{"compound": "ordered Mg0.6Hg0.4S0.2Te0.8", "space_group": "R3m, rhombohedral", "system": "uniaxial strain ε = +2% along [1-100]", "method": "PBEsol", "strain energy per atom [meV/atom]": 1.518, "σ (uniaxial, tension positive) [GPa]": 0.789}
{"compound": "InF3", "space_group": "R-3c, rhombohedral", "system": "biaxially strained by -1% in the (0001) plane", "method": "LDA", "conduction-band effective mass [m_0]": 0.66}
{"compound": "InMoHf2", "space_group": "P4/mmm, tetragonal", "method": "OFR2", "V/N [Å³ per atom]": 19.5}
{"compound": "WRu2Al6", "space_group": "Fmmm", "method": "r²SCAN", "V/N [Å³ per atom]": 14.2}
{"compound": "Sn4Cu2Ag", "space_group": "C2/m, monoclinic", "method": "r²SCAN", "unit-cell edge length a [angstrom]": 12.96, "b [angstrom]": 4.268, "cell length c [angstrom]": 5.572, "volumetric mass density [g/cm3]": 7.984, "average nearest-neighbor distance ⟨dNN⟩ [angstrom]": 2.776, "cell angle beta (conventional cell) [degrees]": 106.6}
{"compound": "PbFBr", "space_group": "Cmcm, orthorhombic", "system": "starting from the Cmcm structure", "method": "LAK", "theoretical direct gap Eg,dir [eV]": 3.570}
{"compound": "C10H12Br2CuN4O2", "space_group": "P-1, triclinic", "system": "under 1 GPa", "method": "rVV10", "theoretical energy band gap [eV]": 0.42}
{"compound": "Zn4PbMgTe6", "space_group": "P3m1, trigonal", "method": "evGW@r2SCAN", "theoretical direct gap Eg,dir [eV]": 2.108}
{"compound": "urea phase IV (CH4N2O)", "system": "under 2 GPa", "method": "rVV10", "remark": "doubtful", "V/N [Å³ per atom]": 7.4}
{"compound": "Cu2CoI4", "space_group": "Fmm2", "method": "mBJ", "maximum site-projected spin moment [μB]": 2.537, "median optical excitation energy [eV]": 6.716}
{"compound": "PdFe2B", "space_group": "Cmcm", "method": "PBEsol", "net spin moment [μ_B/atom]": 1.07}
{"compound": "Mn3Ni2Cu", "space_group": "P3m1", "method": "PET-OMat-S (machine-learned potential)", "bulk modulus K [GPa]": 172}